DFT results

4H-SiC, Ru substitutional on Si, 4H polytype, hexagonal Si site, neutral charge state, orientationally averaged
functional: PBEsol (partly with r²SCAN force constants) + T-matrix and Boltzmann transport
remark: the same calculation in r2SCAN missed its lab check; rough, as it's largely extrapolated to long waves; from a small supercell, whose images affect the defect strongly
phononic thermal conductivity at room temperature with 1 × 10²¹ defects per cubic centimetre: 59.1 W/(m·K)